DFT results

DFT-PBE run on (10-11)-oriented trigonal CaAl2Ge2 surface (P-3m1, no. 164), 13.0 Å film finished: surface energy = 0.9 J/m²
DFT (r2SCAN) run on GaAl4P5 (Imm2), (100) surface, 7.7 Å film (remark: doubtful: it includes the strain energy of another functional's geometry) finished: surface energy = 1.0 J/m²
PET-OMat-S (machine-learned potential) run on (100)-oriented monoclinic Mo2SiGe surface (P2_1, no. 4), 9.9 Å film finished: surface energy = 1.7 J/m²
PET-MAD-S 1.6 (machine-learned potential) run on (001)-oriented tetragonal AgCuSn surface (I4/mmm, no. 139), 6.3 Å film finished: surface energy = 0.5 J/m²
DFT (r2SCAN) run on (10-10)-oriented hexagonal HfCr2 surface (P6_3/mmc, no. 194), 8.6 Å film finished: surface energy = 2.8 J/m²
DFT-PBEsol run on PbBi (P4/mmm), (110) surface, 9.8 Å film finished: surface energy = 0.4 J/m²
DFT-PBEsol run on (11-20)-oriented trigonal Mg2ZnO3 surface (P-3m1, no. 164), 6.0 Å film finished: surface energy = 2.0 J/m²
SevenNet-0 (machine-learned potential) run on Cu2GaAlO4 (Pnnm), (001) surface, 4.4 Å film finished: surface energy = 1.1 J/m²
DFT-PBEsol run on (110)-oriented cubic BN surface (F-43m, no. 216), 10.3 Å film (remark: doubtful: it includes the strain energy of another functional's geometry) finished: surface energy = 3.1 J/m²
PET-OMat-S (machine-learned potential) run on (10-10)-oriented trigonal Al5GaN6 surface (P31m, no. 157), 4.7 Å film finished: surface energy = 2.3 J/m²
DFT-PBE run on (111)-oriented vacancy-ordered double perovskite Rb2WCl6 surface (Fm-3m, no. 225), 17.0 Å film (remark: doubtful: it includes the strain energy of another functional's geometry) finished: surface energy = 0.1 J/m²
DFT-PBEsol run on (110)-oriented cubic Mg2Sn surface, 7.1 Å film finished: surface energy = 0.7 J/m²
AM05 run on (100)-oriented orthorhombic ZnSiN2 surface, 13.1 Å film (remark: doubtful: it includes the strain energy of another functional's geometry) finished: surface energy = 2.2 J/m²
PBE+D3 run on (010)-oriented monoclinic Al3InP2Sb2 surface (Cm, no. 8), 10.6 Å film (remark: doubtful: it includes the strain energy of another functional's geometry) finished: surface energy = 0.7 J/m²
PET-OMat-S (machine-learned potential) run on (11-20)-oriented trigonal CaCd2P2 surface (P-3m1, no. 164), 6.5 Å film finished: surface energy = 0.7 J/m²
DFT-PBEsol run on (001)-oriented FeSi-type RhGe surface, 7.3 Å film finished: surface energy = 1.4 J/m²